Calculated properties

K2H4PN [Pm, #6] | GGA-PBEsol (remark: doubtful: it includes the strain energy of another functional's geometry) | E_mix (ref. KH2N and KH2P, both P21/m) 11.38 meV/atom